Simulation summary

With MS0, we obtain for TaPd2Al [P4/mmm] (+1% biaxial strain in the (001) plane) a near-Fermi-level density of states (DOS, window half-width ≈ 0.2 eV) of 0.598 states/eV per atom, an average Fermi velocity of 5.459 10⁵ m/s, an E_strain of 1.821 meV/atom and a half-trace of the in-plane stress tensor (compression negative) of 2.001 GPa.

Calculations on CHf₂ [P3̄1m] with rVV10 yield a near-Fermi-level density of states (DOS, window half-width ≈ 0.2 eV) of 0.867 states/eV per atom.